First-principles data

compound  space group  case  expt.  functional  remark  result
Li2RaTiSe4  I-42m  -  -  PET-MAD-S 1.6 (machine-learned potential)  -  lowest optical phonon at the zone centre (negative if imaginary) 56.99 cm⁻¹
Ti3Mo5  P4/mmm  under biaxial strain of +1.2% in the (110) plane  -  PET-OMat-S (machine-learned potential)  -  energy relative to the unstrained cell 2.392 meV/atom; mean in-plane stress, positive in tension 2.052 GPa
Ta2HfSiC4  P3m1  -  -  TM  -  density of states within about 0.2 eV of the Fermi level 0.288 states/eV per atom
Pb2In2S3Po2  P-3m1  -  -  rVV10  -  volume 29.3 Å³ per atom
HfRhP  Pnma  under biaxial strain of +3% in the (001) plane  -  DFT (r2SCAN)  doubtful  density of states within about 0.4 eV of the Fermi level 0.207 states/eV per atom
LaHfSbO6  P312  under biaxial strain of -0.5% in the (11-20) plane  -  DFT (r2SCAN)  -  lattice constant a 5.369 Å; lattice constant c 5.122 Å; density 6.917 g/cm³; mean distance to the nearest neighbour 2.052 Å; shortest distance from Sb to its first shell of neighbours 1.990 Å; longest distance from Sb to its first shell of neighbours 1.994 Å
ZnRh7  Fm-3m  -  -  GFN1-xTB (tight binding)  -  lowest optical phonon at the zone centre (negative if imaginary) 76.46 cm⁻¹
Ba3Cd4Ge2  C2/m  -  -  MVS  -  density of states within about 0.2 eV of the Fermi level 0.481 states/eV per atom
Li3SeH  Pm-3m  under biaxial strain of +1% in the (111) plane  -  DFT-LDA  -  calculated smallest direct gap 4.066 eV
Cr4VSe8  P-3m1  -  -  hybrid DFT (HSE06)  -  net moment 1.02 μB per atom
Al6N5As  R3  +0.5% biaxial strain in the (0001) plane  -  DFT (r2SCAN)  -  volume 12.1 Å³ per atom
pyrite-type PbO2  -  -  PbO2 (P42/mnm): bulk modulus = 170 GPa  AM05  -  bulk modulus 146 GPa
ScSe4  P4/mcc  -  -  rSCAN  -  density of states within about 0.2 eV of the Fermi level 0.318 states/eV per atom
NiAuCo3In  P-6m2  -  -  DFT (r2SCAN)  -  volume 13.9 Å³ per atom
BiBr2I  C2/m  -  -  r2SCAN+D3(BJ)  -  volume 38.7 Å³ per atom
ReAu3Cu  C2/c  under biaxial strain of -2% in the (100) plane  -  N12  -  density of states within about 0.2 eV of the Fermi level 0.938 states/eV per atom; spin polarisation near the Fermi level -7.20 %; largest spin moment on one atom 0.592 μB